## SbSc$_3$Te$_3$ in I4$_1$32
r2SCAN+rVV10 results
rms vibrational amplitude of scandium along a single axis at T = 298 K: 0.098 angstrom
rms vibrational amplitude of antimony along a single axis at T = 298 K: 0.084 angstrom
rms vibrational amplitude of tellurium along a single axis at T = 298 K: 0.097 angstrom

## Ca$_6$FNSn$_2$ in Fm$\bar{3}$m
r2SCAN meta-GGA results
rms vibrational amplitude of calcium along a single axis at T = 298 K: 0.106 angstrom
rms vibrational amplitude of tin along a single axis at T = 298 K: 0.092 angstrom
rms vibrational amplitude of nitrogen along a single axis at T = 298 K: 0.083 angstrom
rms vibrational amplitude of fluorine along a single axis at T = 298 K: 0.111 angstrom

## Ruddlesden–Popper NaO$_4$PrTi
r2SCAN meta-GGA results
rms vibrational amplitude of sodium along a single axis at T = 298 K: 0.145 angstrom
rms vibrational amplitude of praseodymium along a single axis at T = 298 K: 0.071 angstrom
rms vibrational amplitude of titanium along a single axis at T = 298 K: 0.066 angstrom
rms vibrational amplitude of oxygen along a single axis at T = 298 K: 0.099 angstrom

## Zn2GeSiAs4 in I-4
r2SCAN meta-GGA results
rms vibrational amplitude of zinc along a single axis at T = 298 K: 0.103 angstrom
rms vibrational amplitude of germanium along a single axis at T = 298 K: 0.085 angstrom
rms vibrational amplitude of silicon along a single axis at T = 298 K: 0.084 angstrom
rms vibrational amplitude of arsenic along a single axis at T = 298 K: 0.086 angstrom

## LiNdSn in P63mc
r2SCAN meta-GGA results
rms vibrational amplitude of lithium along a single axis at T = 298 K: 0.153 angstrom
rms vibrational amplitude of neodymium along a single axis at T = 298 K: 0.094 angstrom
rms vibrational amplitude of tin along a single axis at T = 298 K: 0.091 angstrom

## CaZn(CO3)2 in R-3
r2SCAN meta-GGA results
rms vibrational amplitude of calcium along a single axis at T = 298 K: 0.090 angstrom
rms vibrational amplitude of zinc along a single axis at T = 298 K: 0.087 angstrom
rms vibrational amplitude of carbon along a single axis at T = 298 K: 0.082 angstrom
rms vibrational amplitude of oxygen along a single axis at T = 298 K: 0.101 angstrom

## Sr4AlTaO8 in Cmmm
r2SCAN meta-GGA results
rms vibrational amplitude of strontium along a single axis at T = 298 K: 0.077 angstrom
rms vibrational amplitude of aluminum along a single axis at T = 298 K: 0.062 angstrom
rms vibrational amplitude of tantalum along a single axis at T = 298 K: 0.053 angstrom
rms vibrational amplitude of oxygen along a single axis at T = 298 K: 0.082 angstrom

## B$_5$CdEuO$_{10}$ in P2$_1$/c
r2SCAN meta-GGA results
rms vibrational amplitude of europium along a single axis at T = 298 K: 0.074 angstrom
rms vibrational amplitude of cadmium along a single axis at T = 298 K: 0.079 angstrom
rms vibrational amplitude of boron along a single axis at T = 298 K: 0.070 angstrom
rms vibrational amplitude of oxygen along a single axis at T = 298 K: 0.078 angstrom

## jacobsite (Fe$_2$MnO$_4$)
r2SCAN+U results
rms vibrational amplitude of manganese along a single axis at T = 298 K: 0.073 angstrom
rms vibrational amplitude of iron along a single axis at T = 298 K: 0.070 angstrom
rms vibrational amplitude of oxygen along a single axis at T = 298 K: 0.074 angstrom

## CuO$_5$Ti$_2$ in C2/c
r2SCAN meta-GGA results
rms vibrational amplitude of copper along a single axis at T = 298 K: 0.074 angstrom
rms vibrational amplitude of titanium along a single axis at T = 298 K: 0.070 angstrom
rms vibrational amplitude of oxygen along a single axis at T = 298 K: 0.080 angstrom

## Fr3V2Br9 in P63/mmc
r2SCAN+U+rVV10 results
rms vibrational amplitude of francium along a single axis at T = 298 K: 0.161 angstrom
rms vibrational amplitude of vanadium along a single axis at T = 298 K: 0.133 angstrom
rms vibrational amplitude of bromine along a single axis at T = 298 K: 0.152 angstrom

## YO2 in P-1
r2SCAN meta-GGA results
rms vibrational amplitude of yttrium along a single axis at T = 298 K: 0.069 angstrom
rms vibrational amplitude of oxygen along a single axis at T = 298 K: 0.096 angstrom

## orthorhombic BiF$_3$
r2SCAN meta-GGA results
rms vibrational amplitude of bismuth along a single axis at T = 298 K: 0.087 angstrom
rms vibrational amplitude of fluorine along a single axis at T = 298 K: 0.119 angstrom

## Ni2MnGa in I4/mmm
r2SCAN meta-GGA results
rms vibrational amplitude of nickel along a single axis at T = 298 K: 0.075 angstrom
rms vibrational amplitude of manganese along a single axis at T = 298 K: 0.071 angstrom
rms vibrational amplitude of gallium along a single axis at T = 298 K: 0.072 angstrom

## ClEu$_2$H$_3$ in P$\bar{3}$m1
r2SCAN meta-GGA results
rms vibrational amplitude of europium along a single axis at T = 298 K: 0.098 angstrom
rms vibrational amplitude of hydrogen along a single axis at T = 298 K: 0.167 angstrom
rms vibrational amplitude of chlorine along a single axis at T = 298 K: 0.115 angstrom

## Ba2SiS4 in Pnma
r2SCAN+rVV10 results
rms vibrational amplitude of barium along a single axis at T = 298 K: 0.129 angstrom
rms vibrational amplitude of silicon along a single axis at T = 298 K: 0.095 angstrom
rms vibrational amplitude of sulfur along a single axis at T = 298 K: 0.130 angstrom